At the HSE06 on r2SCAN geometries level, an O atom (bonded to 3 In at 2.05 to 2.11 Å) in In2O3 in the amorphous state (defect-free, melt-quenched sample 5) (remark: such values missed their lab check; a learned potential made the glass) shows a quadrupole coupling C_Q of ¹⁷O of 5.66 MHz.